* bare Mo(110) versus hydroxylated monoclinic HfO2(-111), with 2.3 terminal OH and 2.3 bridging OH per nm², initial uptake of MoO2Cl2 with no inhibitor, precursor at 10 Pa: transition-state theory on rev-vdW-DF2//r2SCAN+rVV10 (no better than guessing on published processes) (remark: this method missed its lab check on sticking probabilities; first steps on ideal surfaces, not a film's selectivity; this approach missed its lab check on selectivity; uptake on Mo(110) may be too high) log10 of the uptake rate on Mo(110) over that on crystalline HfO2 (250 °C) 0.0, log10 of the uptake rate on Mo(110) over that on crystalline HfO2 (400 °C) 0.0, log10 of the uptake rate on Mo(110) over that on crystalline HfO2 (550 °C) 0.0